Within WC, Sr3CdC4N8 [R-3m] (remark: doubtful: it includes the strain energy of another functional's geometry) is found to have an energy relative to the composition-weighted average of CdCN2 and SrCN2 in their R-3m forms of 15.99 meV/atom.